DFT results

Q: What does rev-vdW-DF2 give for H diffusion into the Si/Ti-terminated TiSi(210) surface (axes b < c < a, the most weakly bound atom of an adsorbed layer of 10.3 H atoms/nm² (10 per cell), with the others left on the surface, from its most stable site up to 2.15 Å deep to that 2.15 to 4.3 Å deep) (remark: not checked against measurements; the saddle leads to a state with another adatom moved)?
A: The overall barrier (without zero-point energy) is 0.89 eV, the zero-point correction to the barrier is 0 eV and the rate prefactor (300 °C) is 1e+13 s⁻¹.

Q: What does r2SCAN+rVV10 on r2SCAN geometries give for the recoil ejection of HfS from the surface of S-for-O substituted monoclinic HfO2(-111) at 6.9 atoms/nm², from an initially bare slab (outward normal recoil on the HfS moiety as a whole, bridging ligands shared with neighbours included, surface coordination 4 Hf-S/1 S-Hf, Hf 1.21 Å down from the highest atom, 1.31 nm² surface cell, 0 K) (remark: not checked against measurements)?
A: The frozen-atom removal energy (to take neutral HfS far away with every atom frozen) is 13.38 eV.

Task: estimate the HSE result for P on Se's site in zinc-blende ZnSe in F-43m (net spin 0 μB at charge +1 and 1 μB at charge 0) (remark: one vibration describes it poorly; such barriers missed their lab check, and real ones can be far lower).
Answer: classical capture barrier from the configuration-coordinate curves (electron capture at charge +1) 0.04 eV

Task: estimate the GGA-PBEsol result for sphalerite-structure BeO:Zn (41.7 at.% of cations) (0 GPa, Be28Zn20O48 quasirandom supercell, single configuration) (remark: not checked against measurements).
Answer: energy relative to the wurtzite phase -15.4 meV per formula unit

Task: estimate the ωB97M-V/SMD//B3LYP-D4 result for the aqueous cleavage of the Mo-O bond of MoO2(OH)-OMoO2OH (a cluster model of MoO3) by water (6 further explicit waters, in pure water, hydrolysis) (remark: this method missed its lab check; includes the metal's uptake of water; the metal may hold too few waters; forms with a further bridge, which can be much lower, were left out).
Answer: electronic energy of the reactant complex relative to the separated reactants -99.5 kJ/mol, electronic energy of the transition state relative to the separated reactants (Mo-O breaks) -53.8 kJ/mol and electronic energy of the product complex relative to the separated reactants -86.1 kJ/mol

Q: What does PBEsol at r2SCAN's lattice give for a defect pair of a vacancy on the N sublattice and Be substituting for Al (V_N–Be_Al) in 2H-aluminium nitride (q = +2, point group Cs)?
A: The mean distance from Be to 3 N neighbours (for the defect's Be, 72-site cell, one k-point) is 1.698 Å.

Q: What does r²SCAN give for an H atom (of a hydroxyl; nearest O at 0.993 and 1.61 Å; its O has Ga at 1.84 Å (which has 5 O), Zn at 1.93 Å (4 O)) at interstitial H (charge +1; as a hydroxyl; nearest metals Zn at 2.5 Å, Ga at 2.5 Å, Ga at 2.6 Å, Zn at 2.6 Å and Ga at 2.7 Å) in In-Ga-Zn oxide (amorphous, 1:4:1 metal atomic ratio) (remark: such values missed their lab check, which had only other elements; a learned potential made the glass)?
A: The quadrupole coupling C_Q of ²H is 0.199 MHz and the field-gradient asymmetry η is 0.10.

Q: What does HSE give for N substituting for O (N_O) in cubic yttrium(III) oxide in Ia-3 (net spin moment: 1 μB for charge +4, 2 μB for charge +3, metastable defect configuration for charge +3) (remark: it has rearranged away from the named sites; one charge is never the lowest (negative U); a lower electronic state was found; such energies were too low in their lab check)?
A: The vertical emission energy if radiative (electron capture at charge +4) is 1.70 eV and the vertical photoionization energy (electron release from charge +3) is 3.83 eV.

Task: estimate the HSE result for a Si dangling bond (backed by three C) with P in place of the Si near the interface of nitrided SiO2 on the polar faces of 4H-SiC (interface 1 of nitrided SiO2 on Si-face 4H-SiC (0001), 0.7 Å into the 4H-SiC) (remark: one site in one model; this method missed its lab check).
Answer: transition level above valence band of 4H-SiC (+1/0) 0.70 eV

Task: estimate the transition-state theory on HSE06-D3(BJ)//r2SCAN+rVV10 result for the reaction OH* + N2H4 → NHNH2* + H2O (surface group's replacement) on hydroxylated anatase TiO2(001) surface with a terminal OH density of 4.7 nm⁻² (periodic surface cell, 1.28 nm²) (remark: not checked against measurements; a barrierless path may exist; the products lie above the transition state).
Answer: log10 of the rate constant of crossing the barrier in s⁻¹ (from the adsorbed state, 300 °C) 7.5 and log10 of the rate constant of crossing the barrier in s⁻¹ (from the adsorbed state, 400 °C) 8.3

Q: What does r2SCAN+rVV10//rev-vdW-DF2 give for SiCl4 adsorbed on the CH2CHCH2-precovered Si-terminated CoSi2(111) surface (6.3 CH2CHCH2/nm²) (cell cross-section 1.12 nm^2) (remark: the same calculation in rev-vdW-DF2 missed its lab check on clean surfaces; the surface itself rearranges; the search may have missed a lower arrangement of the layer)?
A: The adsorption energy (negative if bound) is -0.45 eV and the change in adsorption energy from the clean surface (positive if weaker) is -0.03 eV.

Q: What does HSE06 on r2SCAN+rVV10 geometries give for polar orthorhombic (Pca21) Hf0.5Zr0.5O2 with Ba on 6.25% of the cation sites and Nb on 12.5% of the cation sites (0 GPa, Hf13Zr13Nb4Ba2O64 quasirandom supercell, single configuration) (remark: not checked against measurements)?
A: The calculated band gap (counting any defect levels) is 3.9 eV.